First-principles data

La2AgBi [P4/mmm], neutral Bi vacancy, 32-atom cell, from the pure elements by r2SCAN+SOC (remark: doubtful: it includes the strain energy of another functional's geometry) => defect formation energy 2.9 eV
Ta₃Sn [P4/mmm, tetragonal], neutral antisite Ta on the Sn sublattice, Ta-rich environment, 32 atoms per supercell by rVV10 (remark: doubtful: it includes the strain energy of another functional's geometry) => defect formation energy 0.2 eV
Cs4CdZnPb2 [C2/m], neutral Cd vacancy, 32-atom cell, from the pure elements by MACE-MPA-0+D3(BJ) (machine-learned potential) => defect formation energy 0.5 eV
Ag₃As₂O₈ [P1̄, triclinic], neutral Li interstitial, 26-atom supercell, elemental reference states by optPBE-vdW (remark: doubtful: it includes the strain energy of another functional's geometry) => defect formation energy -3.7 eV
Ga₃PSb₂ [P3m1, trigonal], neutral vacant P site, 24-atom supercell, elemental reference states by LDA (remark: doubtful: it includes the strain energy of another functional's geometry) => defect formation energy 2.4 eV
SnGe8Si3 [Cm], neutral Ge-on-Si antisite (next to 3 Ge and 1 Si), 24-atom cell, from the pure elements by N12 (remark: doubtful: it includes the strain energy of another functional's geometry) => defect formation energy -0.1 eV
Cr₂Ti₃NbN₆ [P3m1, trigonal], neutral vacant Ti site (site 3 of 3), 48-atom supercell, elemental reference states by HSE06 (remark: doubtful: it includes the strain energy of another functional's geometry) => defect formation energy 3.1 eV
Rb₂NaAsF₆ [Fm3̄m, cubic], neutral vacant As site, 40-atom supercell, elemental reference states by HSE06 (remark: doubtful: it includes the strain energy of another functional's geometry) => defect formation energy 4.2 eV
AgCuAsO₄ [I4̄, tetragonal], neutral antisite Ag on the Cu sublattice, 28-atom supercell, elemental reference states by BEEF-vdW (remark: doubtful) => defect formation energy 1.0 eV
Hf6FeGe2 [P31m], neutral Fe-on-Ge antisite, 27-atom cell, from the pure elements by HSE06 (remark: doubtful: it includes the strain energy of another functional's geometry) => defect formation energy 3.5 eV
In₄Ga₂PAs₅ [Pm, monoclinic], neutral antisite As on the Ga sublattice (site 1 of 2), 24-atom supercell, elemental reference states by SevenNet-0 (machine-learned potential) => defect formation energy 1.2 eV
Hf₄IrZn₃ [Pmmm, orthorhombic], neutral antisite Ir on the Hf sublattice (next to 8 Zn), 32-atom supercell, elemental reference states by PET-OMAD-S (machine-learned potential) => defect formation energy 0.3 eV